According to PET-OMAD-S (machine-learned potential), P2ScZr in P4/mmm has a C44 of 42.12 GPa, a ν_VRH of 0.266, a longitudinal wave velocity of the polycrystalline aggregate of 6.784 km/s, a S-wave velocity of the polycrystalline material of 3.832 km/s and a Debye temperature ΘD from the average sound velocity of 485.0 K.